Simulation summary

compound  symmetry  case  functional  calculated energy gap [eV]
InBiS₂  C2/m, #12  pressure: 3 GPa  HSE06  0.0
Sc₂Rh₄ZnPb  R3̄m, #166  -  r2SCAN+rVV10  0.0
Hf₂TiCrN₄  Pmm2, #25  -  LDA  0.0
Au₂Cr₂O₇  C2/m, #12  with the lattice vectors of Ag₂Cr₂O₇  HSE06  0.7
Y₃Pd₂Al  P4/mmm, #123  -  WC  0.0
SrCuO₆I  P3̄1c, #163  (0001) biaxial strain, ε = -3%  MN12-L  0.0
Hf₂C  P3̄m1, #164  -  HSE06  0.0
IrMn  P4/mmm, #123  (001) biaxial strain, ε = +0.5%  LDA  0.0
Sr2Cu2ZrSe5  C2/m  +3% uniaxial strain along [010]  HSE06  0.8
C₆H₃Cl₃  C2/c, #15  (001) biaxial strain, ε = -0.8%  GW (G0W0 from r2SCAN)  6.4
K3TaSeTe3  R3m  -  revM11  6.2
CsRbCa₂Sb₂  P4mm, #99  -  WC  1.5
Ca₂Al₃Ga₅  Amm2, #38  +3% equibiaxial strain in (010), other strain components zero  HSE06  0.0
La₂SeH₄  R3̄m, #166  -  LDA  1.8
Zr₃S₂Se₂Te₂  P3̄m1, #164  P3̄m1 atomic arrangement with 0% mixed pairs  TM  0.0
CsVCl₆  C2/m, #12  -  HISS  2.5